Calculated properties

HCl on the hydroxylated (111) surface of cubic bixbyite Y$_2$O$_3$, 3.1 bridging OH nm⁻², non-dissociative adsorption, θ = 0.52 nm⁻² / ωB97M-V//r2SCAN+rVV10 (remark: not checked against measurements; at best metastable, as a reacted form is lower in r2SCAN+rVV10) / adsorption energy E$_{ads}$ (negative = exothermic): -0.36 eV
theta-Al2O3 (C2/m), vacancy of O next to interstitial H, charge -1, at a 3-fold site of O, Cs symmetry, local vibrational mode: the highest of 3, an asymmetric Al-H-Al stretch / RPBE at r2SCAN's lattice / harm. freq.: 2107 cm⁻¹
hydroxylated bixbyite In$_2$O$_3$(111) slab carrying 3.4 bridge-bonded OH per nm², band of the bend of OH bonded to three In (the lower in wavenumber of 2 such; 3 modes per cell) at the reacting site after the step O-H* + HfCl4 → O-HfCl3* + HCl, computational cell 1.8 nm² in area / r2SCAN+rVV10 (remark: not checked against measurements; the product may have lower forms) / surface-normal component of the infrared intensity per cell: 39 km/mol
Ti(NH)I(a) → Ti(NH)(a) + I(a) on TiN(100)-N/Ti / RPBE//rev-vdW-DF2 (remark: this method puts whole depositions too far uphill) / ΔE$_r$ (each adsorbed species calculated separately): 1.29 eV
H-passivated 4H-SiC(000-1) surface with bilayer steps, reaction H* → H(g) (desorption of a radical) at a surface Si atom at a step's edge, slab model with a 2.62 nm² lateral cell / rev-vdW-DF2//r2SCAN+rVV10 (remark: not checked against measurements) / desorption energy: 3.97 eV
α-quartz silica (P3$_2$21, trigonal), N$_\text{O}$-Mg$_\text{Si}$, charge +2, spin 1/2, about C1 symmetry, nucleus: O with 2 Si at 1.60 to 1.63 Å, 3.7 Å from the atom with the most spin / DFT-HSE06 / smallest-magnitude principal value of the ¹⁷O hyperfine tensor: -1.65 MHz / oxygen-17 hyperfine interaction tensor eigenvalue with the middle absolute value: -1.71 MHz / ¹⁷O HFC principal value A$_{ii}$ (greatest in magnitude): -3.03 MHz / core-polarization contribution to the ¹⁷O isotropic hyperfine coupling constant: 0.10 MHz
hydroxylated m-HfO$_2$(-111) with terminal and bridging OH coverages of 2.3 and 2.3 nm⁻², F atom (bonded to C, and to Hf of the surface; one of 2 alike) of intact adsorbed octafluorocyclobutane, at a coverage of 0.76/nm² / PBEsol ΔSCF on r2SCAN+rVV10 geometries (remark: not checked against measurements) / F 1s core-electron binding energy shift (ΔCEBE) relative to F bound to C in an isolated C$_4$F$_8$ molecule: -0.75 eV
single Mo adatom on W(110) with Pb in a quarter of its top layer / r2SCAN+rVV10 (remark: not checked against measurements; the adatom is metastable, as it's lower once it enters or rearranges the surface; the added element's arrangement is assumed) / hopping barrier along the easiest diffusion direction: 1.779 eV / adatom–surface atom exchange barrier, E$_{ex}$: 1.652 eV
reaction Ni(dmap)2* → Ni(CH3N(CH2)CH2CH(CH3)O)(dmap)* + H* on Ni(111), dmap: 1-dimethylamino-2-propoxide / rev-vdW-DF2 (remark: this method puts whole depositions too far uphill) / ΔE$_r$ (each adsorbed species calculated separately): -0.37 eV
wurtzite aluminum nitride (P6$_3$mc, hexagonal), Va$_\text{N}$-B$_\text{Al}$, charge +1, atom: Al with 3 N at 1.88 to 1.90 Å, 1.9 Å from the defect / r2SCAN ΔSCF (remark: such values missed their lab check, which had only other elements) / Al 2p XPS chemical shift relative to the defect-free host: 0.35 eV / initial-state contribution to the Al 2p core-level shift relative to the perfect crystal: 0.79 eV / ΔE$_B$(Al 2p) due to final-state effects (vs. the pristine host): -0.44 eV
unimolecular decomposition GeF(OH)$_3$⁻ → OH + GeF(OH)$_2$⁻ in vacuum / ωB97M-V//ωB97X-D3(BJ) (remark: not checked against measurements) / ΔE$_{diss}$(0 K): 1.83 eV
antipolar orthorhombic (Pbca) HfO2 with Al on 6.25% of the cation sites, Y on 6.25% of the cation sites and compensating vacancies on 3.12% of the O sites, stress-free, one quasi-random Hf28Al2Y2O62 cell / r2SCAN+rVV10 / average effective coordination number of O: 3.3 / mean bond length at O sites: 2.111 Å
a-InGaZnO (In:Ga:Zn = 2:3:1), In atom (bonded to 6 O; 2.95 Å from the defect) at interstitial H (charge -1; as a hydroxyl; nearest metals Ga at 2.5 Å, Ga at 2.7 Å, In at 2.8 Å, In at 3.0 Å and Ga at 3.2 Å) / DFT-r2SCAN (remark: not checked against measurements; a learned potential made the glass; it may ionize in a larger cell; metals trap two of the electrons, and in HSE06 such forms are almost never as stable as charge +1; without the cell's charged background, about 0.2 eV higher per unit of positive charge; with the core hole its sign may differ) / initial-state chemical shift of the In 1s binding energy from its mean in the defect-free film: -0.43 eV / In 1s BE shift (initial state only, same atom, defective minus pristine): -0.17 eV
Cu$_2$O(100) with 5.6 bridging OH/nm² (model of native copper oxide), reaction O-H* + MoCl5 → O-MoCl4* + HCl at a full inhibitor layer of (dimethylamino)trimethylsilane (bound by SiMe3(NMe2) + H* → SiC3H9* + C2H7N; 2.8 per nm²), 1.43 nm² of surface per supercell / rev-vdW-DF2//r2SCAN+rVV10 (remark: not checked against measurements) / ΔE$_r$ for non-interacting reactants going to non-interacting products: 0.75 eV
N-doped amorphous Ga-Zn-O (one N_O, Ga:Zn = 5:1), relative to half a molecule each of N$_2$ and O$_2$, electron chemical potential at the CBM, O site with original nearest neighbours Ga at 1.81, 1.84 Å and Zn at 2.08 Å / DFT-HSE06 (remark: a learned potential made the glass; not checked against measurements, and a related check on crystals missed; one site in one model) / defect formation energy E^f[X^q] for q = +1: 6.53 eV / defect formation energy E^f[X^q] for q = -1: 3.24 eV
pristine NiAl (110) facet, O atom (bonded to C and Si) of intact adsorbed Si(OEt)4, at a coverage of 1.08/nm² / r2SCAN ΔSCF on r2SCAN+rVV10 geometries (remark: not checked against measurements; partly dissociated, with a bond stretched by over 18%; the hole is probably overscreened in this small cell) / core-level O 1s binding-energy shift (relative to O bonded to C and Si in gaseous Si(OEt)4, after adding the adsorbate-free surface's work function): -0.56 eV / final-state (screening) part of the O 1s shift (relative to O bonded to C and Si in gaseous Si(OEt)4, after adding the adsorbate-free surface's work function): -1.80 eV
IGZO (P2/m, monoclinic), O$_\text{i}$-Al$_\text{Zn}$, Ga and Zn ordered in rows, charge -1, C1 symmetry, local vibrational mode: the 3rd highest of 5 found about its light atoms, mostly of atoms other than the defect's O and Al / DFT-r2SCAN (remark: its lab check passed, but had no case like this; further local modes may be missing) / harm. freq.: 808 cm⁻¹ / ω$_{harm}$ (84-site cell, 1 k-point): 802 cm⁻¹ / harmonic LVM frequency with the defect's ¹⁶O replaced by ¹⁸O: 806 cm⁻¹
clean Cu(111) surface, surface Cu atom (bonded to 9 Cu, and to Al of the adsorbate; level with the adsorbate-free surface's top heavy atom; one of 2 alike) beside intact adsorbed AlHMe2, at a coverage of 1.14/nm² / r2SCAN on r2SCAN+rVV10 geometries / Cu Bader charge (ground state): -0.12 e / QTAIM charge of Cu in the presence of the core hole, including the hole's charge: 0.38 e
antipolar orthorhombic (Pbca) ZrO2 with Ti on 6.25% of the cation sites, clamped to the polar phase's (111) plane at -3% biaxial strain, in its own lowest orientation, one quasi-random Zr30Ti2O64 cell / r2SCAN+rVV10 (remark: not checked against measurements) / minimum pseudocubic lattice parameter: 4.974 Å / intermediate pseudo-cubic cell parameter: 5.010 Å / max(a$_{pc}$, b$_{pc}$, c$_{pc}$): 5.189 Å
h-BN monolayer, free-standing, with a 21.8° tilt grain boundary of 5- and 7-membered rings with like-atom B-B bonds, and one In atom, adatom binding site reached from the lower side / r2SCAN+rVV10 / Bader effective charge of In, positive for electron loss: 0.40 e / atomic moment of indium by Hirshfeld analysis: 0.42 Bohr magnetons / total spin moment M$_{tot}$: 1 Bohr magnetons / nearest-neighbor In–B distance: 2.73 Å
beta-gallium oxide, Va$_\text{Ga}$-F$_\text{O}$, charge 0, spin 1, on the Ga site with 4 O at a mean 1.84 Å and the O site with 3 Ga at a mean 1.91 Å, about C1 symmetry, nucleus: Ga with 4 O at 1.83 to 1.87 Å, 3.53 Å from the atom with the most spin / DFT-HSE06 (remark: the isotropic part lacks core polarization) / principal value of A(⁶⁹Ga) closest to zero: -25.1 MHz / middle principal value of A(⁶⁹Ga) by magnitude: -26.6 MHz / largest-magnitude principal value of the ⁶⁹Ga hyperfine tensor: -26.9 MHz
Nb in place of one Ti atom 1.0 Å below the Si-terminated C54-TiSi2(111) surface, axes a < b < c / BEEF-vdW on rescaled rev-vdW-DF2 geometries (remark: the same calculation in rev-vdW-DF2 missed its lab check on pure metals; the clean surface is partly reconstructed) / Nb_Ti defect formation energy with chemical potentials from solid Nb and solid Ti: 0.21 eV
Ru(0001)-(2×2) with 0.25 ML of O in hcp sites, C atom (bonded to 3 H and N; C-N 1.45 Å; one of 3 alike) of intact adsorbed Al(NMe2)3, at a coverage of 0.99/nm² / r2SCAN ΔSCF on r2SCAN+rVV10 geometries (remark: its lab check passed, but had no case like this) / C 1s XPS peak position on a Fermi-referenced binding-energy scale calibrated with one measured line: 285.28 eV
180° wall with an (010) wall plane in the polar o-phase (Pca2_1) of Hf$_{0.5}$Zr$_{0.5}$O$_2$, with the tetragonal pattern reversed and the polar layers shifted by half a cell, cations ordered in planes that alternate along c, at +1% biaxial strain across the polar axis / HSE06 on r2SCAN+rVV10 geometries (remark: not checked against measurements) / calculated band gap (of a single domain, on the supercell's k-mesh): 5.6 eV / calculated band gap (with the walls, on the supercell's k-mesh): 5.1 eV / ΔE$_v$ (relative to single domain): 0.35 eV / ΔE$_{CBM}$ (vs. single domain): -0.15 eV